{"compound": "Cu (copper)", "space_group": "Fm-3m", "system": "(100) cleavage through a layer of substitutional S on Cu sites, sulfur sheet concentration 3.92/nm², equivalent to 1 in every 4 primitive planar cells, neutral supercell, split at an interlayer distance of 1.79 Å", "method": "r2SCAN meta-GGA", "rigid decohesion energy at an opening of 0.25 Å [J m⁻²]": 0.207, "rigid decohesion energy at an opening of 0.45 Å [J m⁻²]": 0.520, "rigid decohesion energy at an opening of 0.55 Å [J m⁻²]": 0.692, "rigid decohesion energy at an opening of 0.65 Å [J m⁻²]": 0.864, "rigid decohesion energy at an opening of 0.9 Å [J m⁻²]": 1.269, "rigid decohesion energy at an opening of 1.4 Å [J m⁻²]": 1.876}
{"compound": "CoSi2", "space_group": "Fm-3m", "system": "cleavage through a sheet of W on Co sites in the (111) plane, fluorite-type structure, 2.05 W per nm² or 1 per 4 primitive cells of the plane, neutral cell, cut between atomic planes 1.53 Å apart, with Si outermost on both sides", "method": "r2SCAN meta-GGA", "rigid decohesion energy at an opening of 0.25 Å [J m⁻²]": 0.386, "rigid decohesion energy at an opening of 0.45 Å [J m⁻²]": 0.952, "rigid decohesion energy at an opening of 0.65 Å [J m⁻²]": 1.514, "rigid decohesion energy at an opening of 0.9 Å [J m⁻²]": 2.095, "rigid decohesion energy at an opening of 1.4 Å [J m⁻²]": 2.796, "rigid decohesion energy at an opening of 2.2 Å [J m⁻²]": 3.176}
{"compound": "CuAl2", "space_group": "I4/mcm", "system": "cleavage on the (110) plane, C16 structure, cut between atomic planes 1.35 Å apart, with 1 Al per cell outermost on one side and 2 Al per cell on the other", "method": "r2SCAN meta-GGA", "rigid decohesion energy at an opening of 0.15 Å [J m⁻²]": 0.085, "rigid decohesion energy at an opening of 0.3 Å [J m⁻²]": 0.283, "rigid decohesion energy at an opening of 0.45 Å [J m⁻²]": 0.529, "rigid decohesion energy at an opening of 0.52 Å [J m⁻²]": 0.648, "rigid decohesion energy at an opening of 0.6 Å [J m⁻²]": 0.784, "rigid decohesion energy at an opening of 0.8 Å [J m⁻²]": 1.111}
{"compound": "AlN (aluminum nitride)", "space_group": "P63mc", "system": "(10-10) cleavage through a layer of substitutional Bi on N sites, wurtzite-type, 1 Bi per 4 planar primitive cells (1.62 at./nm²), electrically neutral cell, fracture through the 1.79 Å gap between atomic planes, Al and N in the outermost layer of each face", "method": "r2SCAN meta-GGA", "unrelaxed W_sep at large separation [J m⁻²]": 4.928}
{"compound": "TiN (titanium mononitride)", "space_group": "Fm-3m", "system": "(100) cleavage through a layer of substitutional Si on Ti sites, Si coverage 2.79 nm⁻², i.e. 1 per 4 surface primitive cells, neutral supercell, 2.12 Å interplanar spacing at the cut, both fracture faces terminated by Ti and N", "method": "r2SCAN meta-GGA", "rigid decohesion energy at an opening of 0.25 Å [J m⁻²]": 0.496, "rigid decohesion energy at an opening of 0.37 Å [J m⁻²]": 0.888, "rigid decohesion energy at an opening of 0.45 Å [J m⁻²]": 1.154, "rigid decohesion energy at an opening of 0.65 Å [J m⁻²]": 1.762, "rigid decohesion energy at an opening of 0.9 Å [J m⁻²]": 2.353, "rigid decohesion energy at an opening of 1.4 Å [J m⁻²]": 3.010}
{"compound": "WC (tungsten carbide)", "space_group": "P-6m2", "system": "cleavage fracture on (01-12) planes, WC structure, interlayer spacing of 0.41 Å at the cleavage plane before separation, one face C-terminated and the other W-terminated", "method": "r2SCAN meta-GGA", "remark": "r2SCAN probably overstates the clean faces' magnetism", "rigid decohesion energy at an opening of 1.05 Å [J m⁻²]": 6.960, "rigid decohesion energy at an opening of 1.4 Å [J m⁻²]": 8.528, "rigid decohesion energy at an opening of 1.9 Å [J m⁻²]": 9.661, "rigid decohesion energy at an opening of 2.6 Å [J m⁻²]": 10.305, "rigid decohesion energy at an opening of 3.6 Å [J m⁻²]": 10.609, "unrelaxed W_sep at large separation [J m⁻²]": 10.732}
{"compound": "Mo (molybdenum)", "space_group": "Im-3m", "system": "(100) cleavage through a layer of substitutional Y on Mo sites, yttrium sheet concentration 2.52/nm², equivalent to 1 in every 4 primitive planar cells, neutral supercell, split at an interlayer distance of 1.58 Å", "method": "r2SCAN meta-GGA", "remark": "r2SCAN probably overstates the clean faces' magnetism", "unrelaxed W_sep at large separation [J m⁻²]": 6.483}
{"compound": "Ga2O3 (gallium(III) oxide)", "space_group": "C2/m", "system": "(100) cleavage through a layer of interstitial H, β-Ga2O3 prototype (b shortest, a longest, β = 104°), H density 11.29 per nm² = 2 per in-plane primitive cell, neutral cell, interplanar spacing at the cut 1.83 Å, symmetric O termination", "method": "r2SCAN meta-GGA", "remark": "the guests' form in the crystal is probably only metastable", "rigid decohesion energy at an opening of 0.25 Å [J m⁻²]": 0.144, "rigid decohesion energy at an opening of 0.4 Å [J m⁻²]": 0.286, "rigid decohesion energy at an opening of 0.45 Å [J m⁻²]": 0.334, "rigid decohesion energy at an opening of 0.65 Å [J m⁻²]": 0.518, "rigid decohesion energy at an opening of 0.9 Å [J m⁻²]": 0.704, "rigid decohesion energy at an opening of 1.4 Å [J m⁻²]": 0.942}
{"compound": "Ru (ruthenium metal)", "space_group": "P63/mmc", "system": "(0001) cleavage through a layer of interstitial H, hydrogen sheet concentration 7.9/nm², equivalent to 1 in every 2 primitive planar cells, neutral supercell, split at an interlayer distance of 2.13 Å", "method": "r2SCAN meta-GGA", "rigid decohesion energy at an opening of 2.2 Å [J m⁻²]": 4.314, "unrelaxed W_sep at large separation [J m⁻²]": 4.635}
{"compound": "Bi2Te3 (bismuth(III) telluride)", "space_group": "R-3m", "system": "cleavage fracture on (0001) planes, tetradymite structure, cleaved between atomic planes 2.97 Å apart, Te-terminated on both sides", "method": "r²SCAN+rVV10", "rigid decohesion energy at an opening of 0.15 Å [J m⁻²]": 0.004, "rigid decohesion energy at an opening of 0.3 Å [J m⁻²]": 0.013, "rigid decohesion energy at an opening of 0.45 Å [J m⁻²]": 0.026, "rigid decohesion energy at an opening of 0.6 Å [J m⁻²]": 0.043, "rigid decohesion energy at an opening of 0.8 Å [J m⁻²]": 0.066, "rigid decohesion energy at an opening of 0.88 Å [J m⁻²]": 0.076}
{"compound": "Ir", "space_group": "Fm-3m", "system": "cleavage through a sheet of Sc on Ir sites in the (111) plane, 3.91 Sc per nm² or 1 per 4 primitive cells of the plane, neutral cell, cut between atomic planes 2.22 Å apart", "method": "r2SCAN meta-GGA", "rigid decohesion energy at an opening of 0.25 Å [J m⁻²]": 0.514, "rigid decohesion energy at an opening of 0.45 Å [J m⁻²]": 1.279, "rigid decohesion energy at an opening of 0.65 Å [J m⁻²]": 2.070, "rigid decohesion energy at an opening of 0.9 Å [J m⁻²]": 2.930, "rigid decohesion energy at an opening of 1.4 Å [J m⁻²]": 4.085, "rigid decohesion energy at an opening of 2.2 Å [J m⁻²]": 4.846}
{"compound": "ZnO (zinc(II) oxide)", "space_group": "P63mc", "system": "cleavage fracture on (0001) planes, wz, cut across a 1.98 Å interplanar spacing, Zn/O terminations on opposite sides", "method": "r2SCAN meta-GGA", "rigid decohesion energy at an opening of 1.4 Å [J m⁻²]": 3.092, "rigid decohesion energy at an opening of 1.9 Å [J m⁻²]": 3.598, "rigid decohesion energy at an opening of 2.6 Å [J m⁻²]": 3.938, "rigid decohesion energy at an opening of 3.6 Å [J m⁻²]": 4.139}